{"formula": "clean Ru(0001)", "case": "reaction benzotriazole → C6H4N3* + H* (by C-H scission), in-plane cell area 1.01 nm²", "xc": "r2SCAN+rVV10", "Bader charge of the reacting Ru atom at the transition state [e]": 0.08, "Bader charge of the reacting C atom at the transition state [e]": -0.19, "Bader charge of the reacting H atom at the transition state [e]": -0.03}